crystal	space group	functional	calculated excess of the optical onset over the energy gap [eV]	photon energy hν at the 10 per micron onset of direct absorption [eV]	direct optical absorption coefficient α at λ = 589 nm [per μm]	ideal solar cell efficiency for a 0.5 μm thick absorber with direct absorption only [%]
Cd3MnTe4	Pmm2	r2SCAN+rVV10 shifted to the HSE06 gap	0.05	2.84	2.1	21.1
Br8 H2 K1 Tc1	P-1	r2SCAN+rVV10 shifted to the HSE06 gap	0.02	2.54	1.8	28.1
LiAgBi2S4	P2/m	r2SCAN shifted to the HSE06 gap	0.78	2.42	1.7	11.6
Sn1 Te4 Tl2 Zn1	I-42m	r2SCAN+rVV10 shifted to the HSE06 gap	0.51	1.88	20	16.3